Simulation summary

crystal, symmetry, theory, calculated E_gap [eV]
Mg2Y3N4Cl, "R-3m, No. 166", HSE06, 1.84
Ti3HfGe, "I4/mmm, No. 139", PBE, 0.00